First-principles data

ScIrSn (space group F-43m); HSE; density of electronic states g(E) within roughly 0.2 eV on either side of the Fermi level 0.860 states/eV per atom; ⟨v$_F$⟩ 4.495 10⁵ m/s; Hill-averaged shear modulus G$_H$ 37.27 GPa; isotropic Young's modulus in the Voigt–Reuss–Hill (VRH) scheme 102.0 GPa; C$_{11}$ 193.1 GPa; C$_{12}$ 96.59 GPa
tetragonal VGe$_2$ (space group I4/mmm, No. 139), +1.8% shear, axes [001] and [110]; GGA-PBEsol (remark: without LO-TO splitting); maximum zone-center phonon frequency (no LO-TO splitting) 247 cm⁻¹
Zn2GeSiN4 (space group I-4); GAM (remark: without LO-TO splitting); maximum zone-center phonon frequency (no LO-TO splitting) 787 cm⁻¹
rhombohedral ordered Mg$_{0.2}$Hg$_{0.8}$S (space group R3m, No. 160); r2SCAN+rVV10; calculated minimum direct energy gap 0.207 eV
Al2In3P4Sb (space group R3m); r2SCAN+SOC; calculated band gap 0.0 eV
rhombohedral Zr$_2$V$_3$Ir (space group R-3m, No. 166); GGA-PBEsol; density of electronic states g(E) within roughly 0.2 eV on either side of the Fermi level 0.698 states/eV per atom; Hill-averaged shear modulus G$_H$ 69.52 GPa; isotropic Young's modulus in the Voigt–Reuss–Hill (VRH) scheme 186.0 GPa; C$_{11}$ 267.2 GPa; C$_{12}$ 133.3 GPa; C$_{13}$ 156.5 GPa
Sr2HfS4 (space group I4/mmm); WC; calculated minimum direct energy gap 0.705 eV
rhombohedral InGa$_2$BSb$_4$ (space group R3m, No. 160); HSE; density of electronic states g(E) within roughly 0.2 eV on either side of the Fermi level 0.038 states/eV per atom
ZrPt3S4Se4 (space group P3m1); rVV10; heat of formation -0.6 eV per atom
orthorhombic ordered Mg$_{0.5}$Zn$_{0.5}$O (space group Pmmn, No. 59), +3% (100) biaxial strain; PET-MAD-S 1.6 (machine-learned potential); strain-induced change in total energy 18.15 meV atom⁻¹; ⟨σ$_∥$⟩ (tension positive) 9.754 GPa
trigonal Mg$_2$Ti$_4$CN (space group P-3m1, No. 164); r²SCAN; room-temperature resistivity 26 micro-ohm cm
monoclinic TaNb$_4$W (space group C2/m, No. 12); GGA-PBEsol; K$_0$ 204 GPa